Computed values

With DFT (PBEsol), we obtain for MnCoNiGe (space group #216) (using the MnRhNiGe cell parameters) an average nearest-neighbor distance of 2.551 Å and an average of the 8 shortest interatomic distances from the Co site of 2.551 Å.
With DFT (r2SCAN), we obtain for a sheet of BiGe2SbS5 (in-plane strain: +2.25%, biaxial) an average nearest-neighbor distance of 2.725 Å, a thickness t measured between outermost atomic centres of 12.54 Å, a minimum distance from S to its nearest neighbors of 2.678 Å and a largest S–ligand distance in the first coordination shell of 2.993 Å.
Calculations on HfSSe (space group #10) ((100) in-plane biaxial strain of +3%, no out-of-plane cell relaxation) with PBE+D3(BJ) yield an average nearest-neighbor distance of 2.604 Å, a minimum distance from Se to its nearest neighbors of 2.684 Å and a largest Se–ligand distance in the first coordination shell of 2.687 Å.
With DFT (PBEsol), we obtain for a sheet of GeSb2Se2Te2 (in-plane strain: +1.5%, biaxial) an average nearest-neighbor distance of 2.858 Å, a thickness t measured between outermost atomic centres of 10.48 Å, a minimum distance from Te to its nearest neighbors of 2.966 Å and a largest Te–ligand distance in the first coordination shell of 3.132 Å.